DFT results

PBEsol gives LiLuC [F-43m] a bulk elastic modulus of 102 GPa. PET-OMat-S (machine-learned potential) gives Cd$_{3}$MgS$_{2}$Se$_{2}$ [P3m1] a bulk elastic modulus of 49 GPa. MACE-MPA-0 (machine-learned potential) predicts that Ti$_{3}$AuAl$_{2}$ intermetallic [P4/mmm] has a bulk elastic modulus of 133 GPa. PET-OMat-S (machine-learned potential) predicts that AgNiSn intermetallic [P4$_{2}$/mmc] has a bulk elastic modulus of 96 GPa.